DFT results

Q: What does PBEsol on r2SCAN+rVV10 geometries give for an unsupported (11-20) slab of corundum-type α-Ga2O3 (space group R-3c) containing 6 cation layers (Miller indices referred to a 5.0 × 5.0 × 13.4 Å cell, 4 H2O adsorbed per 39 Å² surface cell on each side) (remark: not checked against measurements)?
A: The energy relative to the bulk β (C2/m) phase and free H2O at 0 K is -88.8 meV per cation and the energy of the crystal that it was cut from relative to the bulk β (C2/m) phase is 24.7 meV per cation.